{"compound": "PbSiGe2", "space_group": "P3m1", "system": "+1.6% biaxial strain in the (0001) plane", "method": "PBE", "mean density of states in a window of roughly ±0.4 eV centred on E_F [states/eV per atom]": 0.170, "strain energy [meV atom⁻¹]": 4.182, "mean in-plane stress σ_∥ (positive = tensile) [GPa]": 1.547}
{"compound": "SnCdO2", "space_group": "Cm", "system": "Cm order with 33% unlike pairs", "method": "PBE+D3(BJ)", "mean density of states in a window of roughly ±0.4 eV centred on E_F [states/eV per atom]": 0.084, "energy difference ΔE with respect to the Cm arrangement having 100% dissimilar-atom pairs [meV atom⁻¹]": 100.8}